Task: estimate the r²SCAN result for AgZn3InS5 in P21.
Answer: ΔHf -0.80 eV/atom

Q: What does r²SCAN give for the (10-11) surface plane of hafnium nickel germanide HfNi6Ge4 in P-6m2, No. 187 (non-spin-polarized)?
A: The γ_surf is 1.62 J/m2.

Q: What does r²SCAN+rVV10 give for the (1 1 -2) surface plane of Sr-Bi compound SrBi2 in P21/m, No. 11?
A: The electron work function is 3.73 eV.

Q: What does HSE06+D3 give for CaMgP2Se6 in R3, No. 146?
A: The ΔHf is -0.87 eV/atom.

Q: What does HSE06 give for the barium yttrium copper selenide BaYCuSe3 in Cmcm, No. 63?
A: The volume per atom is 26.0 Å³/atom.

Q: What does r²SCAN+rVV10 give for a neutral V_Ba center in barium palladium germanide Ba2Pd2Ge in Fdd2, No. 43?
A: The vacancy-induced change in total magnetic moment is 0.00 μ_B.

Q: What does HSE06 give for the indium aluminum arsenide InAl3As4 in P-43m, No. 215?
A: The ΔHf is -0.54 eV/atom.

Task: estimate the HSE06 result for GeO in P212121, No. 19.
Answer: volume per atom 15.8 Å³/atom